DFT results

crystal  theory  remark  nearest-neighbor Si-Si distance [Å]
Σ11 (332)[1-10] symmetric tilt grain boundary in diamond-cubic Si  DFT-r2SCAN  may depend on the cell's size  2.29